| Compound | Symmetry | Case | Functional | Remark | Surface energy σ [J/m^2] |
|---|---|---|---|---|---|
| orthorhombic Sn4La3(010) | No. 63 | another cut | DFT-PBEsol | - | 0.81 |
| monoclinic GeSi2As3(10-2) | No. 8 | - | r2SCAN+D4 | - | 0.63 |
| hexagonal PbPdLa(10-11) | No. 189 | - | DFT-r2SCAN | - | 0.98 |
| LiRh3 | Imm2 | (121) surface | DFT-r2SCAN | - | 2.14 |
| rhombohedral MgK4Br6(12-32) | No. 167 | - | r2SCAN+rVV10 | - | 0.29 |
| ilmenite-type lithium metaarsenate(0001) | - | - | DFT-r2SCAN | - | 0.29 |
| cubic Al16Fe7Ti6(311) | No. 225 | - | DFT-r2SCAN | - | 2.02 |
| CeRuRh | Imma | (112) surface | DFT-r2SCAN | - | 1.43 |
| Lu17Al6TcO36 | P1 | (1-10) surface | DFT-r2SCAN | may be polar | 1.62 |
| cubic Rh2CuTe4(310) | No. 227 | - | DFT-r2SCAN | - | 0.69 |
| Bi2FeO6 | P321 | (01-11) surface | DFT-r2SCAN | - | 0.56 |
| BiGaTeO6 | P312 | (0001) surface | r2SCAN+rVV10 | - | 0.95 |
| monoclinic W2Gd2O9(110) | No. 14 | - | r2SCAN+U | - | 0.92 |
| tetragonal Nb2SrRbO6(110) | No. 123 | - | r2SCAN+rVV10 | - | 1.22 |
| cubic Ni4Cu3YO12(211) | No. 204 | - | DFT-r2SCAN | - | 1.58 |
| CsCl-type RuTi(310) | - | - | DFT-r2SCAN | - | 3.08 |
| triclinic NbSe2Br2(214) | No. 2 | - | r2SCAN+rVV10 | - | 0.24 |
| TlLa12Ag3Ge4S28 | P3 | (01-12) surface | DFT-r2SCAN | perhaps lowered by a distortion | 0.63 |
| orthorhombic AlLaBaO4(110) | No. 19 | - | DFT-r2SCAN | - | 1.17 |
| cubic BiNd3O6(110) | No. 206 | - | DFT-r2SCAN | - | 0.93 |
| orthorhombic CuSc3O(010) | No. 63 | - | DFT-r2SCAN | - | 1.47 |
| La16VSi11 | P-4 | (100) surface | DFT-r2SCAN | - | 0.86 |
| hexagonal WTiSi(20-21) | No. 189 | - | DFT-r2SCAN | - | 2.47 |
| orthorhombic Pt3CaO6(021) | No. 65 | - | r2SCAN+rVV10 | - | 1.41 |